[PBEsol] Li2Se2AsPS2 (space group Pm, #6), superlattice with 3/3 periodicity: refractive index at 193 nm = 2.131, extinction coefficient at 193 nm = 1.963
[PBEsol] AgSb (space group Pmma): refractive index at 193 nm = 0.860, extinction coefficient at 193 nm = 1.946
[r2SCAN] BaAu2AlGa (space group Pmm2), 1 + 1 superlattice: refractive index at 193 nm = 1.113
[r2SCAN] inverse Heusler Fe2CoGa: refractive index at 193 nm = 1.517, extinction coefficient at 193 nm = 1.709
[PBEsol] Nb5Pd (space group P4/mmm, #123): refractive index at 193 nm = 0.806, extinction coefficient at 193 nm = 2.628
[PBEsol] InGaAsSb (space group P2221, #17) (remark: doubtful): refractive index at 193 nm = 0.771
[rev-vdW-DF2] MnPtSe2S2 (space group P2/m, #10), superlattice with 4/4 periodicity: refractive index at 193 nm = 1.543, extinction coefficient at 193 nm = 1.382